First-principles data

Y6MgZn5 (Immm) by r2SCAN => elastic constant (C44) 42.0 GPa, elastic constant (C55) 24.0 GPa, elastic constant (C66) 47.8 GPa
Tl2Zr(BO3)2 (R-3m) by r²SCAN+rVV10 => mean Bader charge (Tl) 0.78 e, mean Bader charge (Zr) 2.76 e, mean Bader charge (B) 2.42 e, mean Bader charge (O) -1.53 e